Hg6TeS3Se2, ultrathin sheet, biaxially strained in plane by +0.8% by CHGNet 0.3.0 (machine-learned potential) => energy relative to the unstrained cell 0.328 meV/atom, mean in-plane stress, positive in tension 0.186 N/m
Li2ZnGeTe4 [I-42m] by r²SCAN => calculated band gap 0.7 eV
SnV2S5Te [P3m1] by rev-vdW-DF2 => magnetic moment 0.2 μB per atom
Ag2CdGeS2Se2 [Fmm2] by HSE => volume 25 Å³ per atom
BeCu4S5 [R3m], +1% biaxial strain in the (11-20) plane by r²SCAN => volume 17 Å³ per atom
Sr2SnPbO6 [C2/m] by GGA-PBEsol (remark: doubtful) => hole mass (harmonic mean over directions) 1.879 m_e
HgGa4P4Te [R3m] by r²SCAN => density 5.367 g/cm³, mean distance to the nearest neighbour 2.406 Å, lattice constant a 3.944 Å, lattice constant c 50.36 Å, mean distance from the Ga site to its 4 nearest neighbours 2.405 Å
Pd2AuSn [Pmmm], in the unit cell of Pd2CuSn by r²SCAN => reflectance at 589 nm 61.07 %, refractive index at 589 nm 2.720, extinction coefficient at 589 nm 3.756, refractive index at 193 nm 1.642, extinction coefficient at 193 nm 1.792